First-principles data

cadmium hafnate [Cmcm, orthorhombic] by PBEsol => frequency of the lowest Γ-point optical mode (negative values denote imaginary frequencies) 38.11 1/cm
NiRu3Si2 [P-4m2, tetragonal] by PBEsol => frequency of the lowest Γ-point optical mode (negative values denote imaginary frequencies) 129.2 1/cm
GeMo [P4/nmm, tetragonal] by LDA => frequency of the lowest Γ-point optical mode (negative values denote imaginary frequencies) 164.0 1/cm
As2BaNiRu [I-4m2, tetragonal] by PBEsol => frequency of the lowest Γ-point optical mode (negative values denote imaginary frequencies) 89.43 1/cm
K4Na2AsBi [P-6m2] by HSE06 => frequency of the lowest Γ-point optical mode (negative values denote imaginary frequencies) 42.29 1/cm
Ga3HfTi2 [P-3m1, trigonal] by PET-OMat-S (machine-learned potential) => frequency of the lowest Γ-point optical mode (negative values denote imaginary frequencies) 85.89 1/cm
La6LuO2Sc [Fm-3m, cubic], +1% biaxial (001) strain at constant perpendicular cell length by MACE-MPA-0 (machine-learned potential) => frequency of the lowest Γ-point optical mode (negative values denote imaginary frequencies) -25.51 1/cm
TbRu2B2 [I4/mmm], -1% uniaxial strain along [110] by PBEsol => frequency of the lowest Γ-point optical mode (negative values denote imaginary frequencies) 101.2 1/cm
scandium orthoniobate [Cmc21, orthorhombic], +2.4% biaxial (001) strain at constant perpendicular cell length by HSE06 => frequency of the lowest Γ-point optical mode (negative values denote imaginary frequencies) 53.10 1/cm
ordered Si0.5Ge0.375Sn0.125 [R3m, rhombohedral] by PBEsol => frequency of the lowest Γ-point optical mode (negative values denote imaginary frequencies) 46.28 1/cm
Sr2CaSnTe4 [P2/m] by PBEsol => frequency of the lowest Γ-point optical mode (negative values denote imaginary frequencies) 43.08 1/cm, orientationally averaged electronic relative permittivity εr,∞ 8.665, lattice thermal conductivity at 300 K, averaged over x, y and z 3.750 W m⁻¹ K⁻¹, directionally averaged lattice thermal conductivity at 300 K without isotope scattering 3.809 W m⁻¹ K⁻¹, directionally averaged long-wavelength refractive index 2.944
Na2TaBiO6 [R3], +1.6% biaxial strain in the (10-10) plane by r²SCAN => frequency of the lowest Γ-point optical mode (negative values denote imaginary frequencies) 79.34 1/cm, orientationally averaged electronic relative permittivity εr,∞ 5.254, directionally averaged long-wavelength refractive index 2.292
tetraarsenic triselenide [R-3m, rhombohedral], under 1.5 GPa pressure by rev-vdW-DF2 => frequency of the lowest Γ-point optical mode (negative values denote imaginary frequencies) 43.32 1/cm
SrNiSeO6 [P312], at 4 GPa by PBEsol => frequency of the lowest Γ-point optical mode (negative values denote imaginary frequencies) 137.0 1/cm
Al2GaN3 [Imm2, orthorhombic], -2% (001) biaxial strain by PBEsol => frequency of the lowest Γ-point optical mode (negative values denote imaginary frequencies) 202.7 1/cm, lattice thermal conductivity at 300 K, averaged over x, y and z 118.3 W m⁻¹ K⁻¹, directionally averaged lattice thermal conductivity at 300 K without isotope scattering 124.4 W m⁻¹ K⁻¹
selenium(IV) oxide [Fdd2, orthorhombic] by PBEsol => frequency of the lowest Γ-point optical mode (negative values denote imaginary frequencies) 23.90 1/cm
ordered Ti0.25Hf0.25Zr0.5 [Cmmm, orthorhombic] by PBEsol => frequency of the lowest Γ-point optical mode (negative values denote imaginary frequencies) 58.36 1/cm, λe-ph 1.480, mean free path of electrons at 300 K 1.556 nm
AlAs2In2Sb [Cm, monoclinic] by PET-OMat-S (machine-learned potential) => frequency of the lowest Γ-point optical mode (negative values denote imaginary frequencies) 47.41 1/cm, lattice thermal conductivity at 300 K, averaged over x, y and z 10.58 W m⁻¹ K⁻¹, directionally averaged lattice thermal conductivity at 300 K without isotope scattering 10.62 W m⁻¹ K⁻¹
SrTiP2O8 [C2/m] by r2SCAN+D3(BJ) => frequency of the lowest Γ-point optical mode (negative values denote imaginary frequencies) 30.78 1/cm, orientationally averaged electronic relative permittivity εr,∞ 3.358, directionally averaged long-wavelength refractive index 1.833
BaPt3 [R-3m, rhombohedral] by PET-OMat-S (machine-learned potential) => frequency of the lowest Γ-point optical mode (negative values denote imaginary frequencies) 19.64 1/cm
CdNa2STe [P3m1, trigonal], under +3.38% shear between [1-100] and [0001] by MACE-MPA-0 (machine-learned potential) => frequency of the lowest Γ-point optical mode (negative values denote imaginary frequencies) 65.27 1/cm
NbNi2Ti3 [Fmm2, orthorhombic] by HSE06 => frequency of the lowest Γ-point optical mode (negative values denote imaginary frequencies) 137.5 1/cm
MoSiW2 [Ama2, orthorhombic] by PET-MAD-S 1.6 (machine-learned potential) => frequency of the lowest Γ-point optical mode (negative values denote imaginary frequencies) 115.6 1/cm
Ga2Mn4TaV [I4/mmm, tetragonal] by PBEsol (remark: doubtful) => frequency of the lowest Γ-point optical mode (negative values denote imaginary frequencies) 122.3 1/cm